PBE0-D3(BJ)/SMD//B3LYP-D4 predicts that the aqueous Si-Si bond oxidation reaction Si(OH)3-SiH2F + H2O2 (cluster model of silicon) (3 additional explicit water molecules, 1 M etchant, stepwise oxidation) (remark: this method missed its lab check) has a relative Gibbs energy of the pre-reactive complex (25 °C, separated reactants as zero) of 11.6 kJ mol⁻¹, a Gibbs energy change on forming the intermediate (bond not yet broken) from the isolated reactants at 25 °C of 35.8 kJ mol⁻¹, a Gibbs energy of the second transition state relative to the separated reactants (2 Si-O bonds form, Si-Si breaks, O-O breaks and H transfer, 25 °C) of 57.2 kJ/mol and a Gibbs free energy of the product complex relative to the separated reactants at 25 °C of -549.1 kJ mol⁻¹. PBEsol ΔSCF on r²SCAN geometries predicts that Ag on Zn's site next to a vacancy of S in zinc-blende ZnS in F-43m (charge -1, atom: Ag with 3 Zn at 2.66 Å and 3 S at 2.75 Å, part of the defect) (remark: such values missed their lab check, which had only other elements) has an Ag 3d BE shift referenced to the silver-on-zinc defect with charge -1 of 1.12 eV. HSE06 on r²SCAN geometries predicts that a Zn atom (bonded to 4 O; 3.93 Å from the defect) at two interstitial H from a split H2 (charge 0; as one H on metal and a hydroxyl; the metals nearest to either H are Zn at 1.7 Å, Zn at 1.8 Å, Zn at 2.2 Å, In at 2.6 Å and In at 2.8 Å) in amorphous In-Ga-Zn oxide (In:Ga:Zn = 2:1:3) (remark: such values missed their lab check; a learned potential made the glass) has a ⁶⁷Zn NMR quadrupolar coupling parameter C_Q of 23.6 MHz. a mean-field microkinetic model on rev-vdW-DF2 (worse than guessing on published processes) gives thermal atomic layer deposition of NiSi on Ni/Si-terminated NiSi(111) using Ni(Me-amd)2 followed by SiH2Cl2 (doses: 10 Pa for 2 s then 100 Pa for 10 s, with 5 s purges, Me-amd: N,N'-dimethylacetamidinate) (remark: this model missed its lab check; growth from the precursor alone may be false; the precursor already loosens a ligand as it lands; the model has no sink for the precursor's carbon, so any that stays limits growth; by-products leave only because the model's crowding weakens their binding; unlimited, CVD-like growth from an endless supply of gas, off the film's composition, with solid C favoured; not yet steady) a net Ni atom uptake per ALD cycle at 300 °C of 270 atoms/nm² and a net Si atom uptake per ALD cycle at 300 °C of 0.00 atoms/nm². PBE0-D3(BJ)//ωB97X-D3(BJ) predicts that the reactant complex of the gas-phase protolysis Ru(CH3O)F4 + CH3OH → Ru(CH3O)2F3 + HF (quartet) (remark: not checked against measurements) has an enthalpy relative to the separated reactants at 298 K of -122.3 kJ mol⁻¹. HSE06 predicts that the barium–copper complex (Ba(Hf)–Cu(i)) in monoclinic hafnium oxide (charge +1, spin 1, about C1 symmetry, nucleus: O with 1 Cu at 1.90 Å, 2 Hf at 2.02 to 2.14 Å and 1 Ba at 2.44 Å, 1.9 Å from the atom with the most spin) has a smallest-magnitude principal value of the ¹⁷O hyperfine tensor of -12.3 MHz, an oxygen-17 hyperfine interaction tensor eigenvalue with the middle absolute value of -12.6 MHz, a largest-magnitude principal value of the ¹⁷O hyperfine tensor of -35.1 MHz and an A_iso^core(¹⁷O) of 5.99 MHz. LAK on r²SCAN geometries gives an O atom (bonded to 3 In; 1.76 Å from the defect) at interstitial H (charge -1; as a hydroxyl; nearest metals In at 2.4 Å, In at 2.6 Å, In at 2.6 Å, In at 2.9 Å and In at 2.9 Å) in a-In2O3 (remark: such values missed their lab check; a learned potential made the glass; it may ionize in a larger cell; metals trap two of the electrons, and in HSE06 such forms are almost never as stable as charge +1; includes a lasting rearrangement of the glass) a ¹⁷O quadrupolar coupling constant C_Q of 4.85 MHz. ωB97M-V/SMD//B3LYP-D4 with no outer waters gives [Pb(C3H4N2)2(H2O)2]²⁺ dissolved in water (distorted seesaw, singlet, ligand bound by 2 ring N, protonated at ring N ×2; ligand, in any protonation state: imidazole) an E(HOMO) of -9.312 eV, a lowest virtual orbital energy ε_L (possibly a diffuse state) of 0.662 eV, an implicit-solvent free energy of solvation of -784.3 kJ mol⁻¹ and a dipole moment μ about the centre of mass of 5.96 D. r2SCAN predicts that a carbon interstitial defect (C(i)) in tungsten in Pm-3n (P_CH4 = P_H2 = 1 bar, solid solution only, compounds not considered) (remark: this method missed its lab check on heats of solution) has a log₁₀ solubility of C (C/host atomic ratio) at 100 °C of -33.1, a log₁₀ solubility of C (C/host atomic ratio) at 400 °C of -15.8 and a log₁₀ solubility of C (C/host atomic ratio) at 800 °C of -7.5. PBEsol gives the band of the antisymmetric C-H stretch of CH3 bonded to C (4 modes per cell) at the reacting site after the step O-SiMe3* + SiH2(NEt2)2 → O-SiH2(NEt2)* + SiMe3(NEt2) (earlier: SiMe3(NMe2) binds at O-H and loses NMe2 as HNMe2) on alpha-cristobalite SiO2 (101) surface carrying 4.9 × 10¹⁴ single silanols/cm² (1.6 nm² supercell) (remark: such values missed their lab check in r2SCAN+rVV10; the product may have lower forms) a harmonic band position averaged over modes with intensities as weights of 3033 cm^-1. r²SCAN + transition-state theory with a kT/h prefactor gives a carbon dangling bond with three silicon back bonds near the interface between SiO2 and the polar surfaces of 4H-SiC (0.8 Å into the 4H-SiC from interface 2, the C face, (000-1), of 4H-SiC against SiO2, total charge 0, reaction: C-H → bare C + H in a nearby bond) (remark: one path at one site in one model; the same calculation in HSE06 missed its lab check) a log10 of the ZPE-corrected forward rate constant in s⁻¹ at 125 °C of -31.8 and a log10 of the ZPE-corrected forward rate constant in s⁻¹ at 400 °C of -13.3. r²SCAN+rVV10 predicts that the removal of one surface atom as H2O(g) on initially clean wurtzite ZnO(10-10) surface after adsorption of 11.9 H atoms per nm² (surface unit cell of 1.34 nm²) (remark: not checked against measurements; a rebuilt layer, which a real surface needn't reach; an upper bound) has a lowest-energy removal cost among the sites examined, any ligands taken off the surface of 2.26 eV. HSE06 ΔSCF on r²SCAN geometries predicts that the nearest metal to an H on metal at an O vacancy holding two H (charge +2) in a-InGaZnO (In:Ga:Zn = 4:1:1) (remark: not checked against measurements; a learned potential made the glass; without the cell's charged background, about 0.2 eV higher per unit of positive charge; some sites aren't minima in HSE06; some sites include a lasting rearrangement of the glass) has a ΔE_B(In 3d) relative to the In average in the defect-free film (mean of 6 sites where the atom is In) of 0.23 eV, a min. ΔBE(In 3d) (6 In sites, vs. mean In BE of the defect-free film) of -0.03 eV, an E_b(In 3d, highest of 6 In sites) − E_b(In 3d, defect-free film mean) of 0.48 eV, an average In 3d binding energy of the 3 sites bonded to 4 O and 1 H minus the average for In in the defect-free film of 0.32 eV and an average In 3d binding energy of the 3 sites bonded to 5 O and 1 H minus the average for In in the defect-free film of 0.14 eV. r²SCAN+rVV10 gives a single Nb adatom at a close-packed step of Au(100) (remark: this method missed its lab check on barriers; a lower site may have been missed; the adatom is metastable, as it's lower once it enters or rearranges the surface) an E_a for hopping along the step foot of 0.480 eV. B3LYP-D4/C-PCM with no outer waters gives the uncharged aqueous species [Co(C5H7NO4)(H2O)3] (octahedral, quartet, ligand bound by 1 amine N and 2 carboxyl O; ligand, in any protonation state: L-glutamate) a shortest Co–O(carboxyl) bond length of 2.059 Å, a longest Co–O coordination bond length to a carboxyl donor atom of 2.078 Å, a length of the bond between Co and the amine N of the ligand of 2.130 Å, a length of the shortest Co–OH₂ bond of 2.163 Å and a length of the longest cobalt–water bond of 2.180 Å. ωB97M-V/C-PCM//B3LYP-D4 predicts that Si–N bond cleavage in the silicon nitride cluster model Si(NH2)(OH)2-NHSiH3 by HF with H3PO4 in aqueous solution (3 additional explicit water molecules, 1 M preassociated etchant, associative pathway) (remark: this method missed its lab check; the change with temperature is unreliable; probably overstates the barrier, as another protonated group would leave first; ωB97M-V's Si-N barriers are far below those from measured etch rates) has a lg(k/s⁻¹) per bond from Eyring theory at 80 °C and c(preassociated etchant) = 1 mol/L of 3.2 and a lg(k/s⁻¹) per bond from Eyring theory at 160 °C and c(preassociated etchant) = 1 mol/L of 5.1.